| Crystal | Symmetry | Functional | Remark | Formation energy from the elements [eV atom⁻¹] |
|---|---|---|---|---|
| Zn2PSb3 | Cmc21 | vdW-DF3-opt2 | doubtful: it includes the strain energy of another functional's geometry | 0.1 |
| Rh<sub>7</sub>Au intermetallic | Fm-3m, No. 225 | DFT (PBEsol) | - | 0.1 |
| silver scandium selenide AgScSe<sub>2</sub> | P3m1, No. 156 | SCAN | doubtful: it includes the strain energy of another functional's geometry | -1.2 |
| InAl4P4As | I-4 | PBEsol+D3(BJ) | - | -0.4 |
| Ba<sub>6</sub>MgAg intermetallic | I4/mmm, No. 139 | DFT (r2SCAN) | - | 0.0 |
| indium bismuth selenide In<sub>4</sub>Bi<sub>2</sub>Se<sub>9</sub> | P-1, No. 2 | HSE06+D3(BJ) | doubtful: it includes the strain energy of another functional's geometry | -0.6 |
| silver tin phosphide Ag<sub>2</sub>SnP<sub>2</sub> | P-3m1, No. 164 | MS-B86bl | doubtful: it includes the strain energy of another functional's geometry | 0.2 |
| SrIrIn<sub>2</sub> intermetallic | Cmcm, No. 63 | DFT (r2SCAN) | - | -0.5 |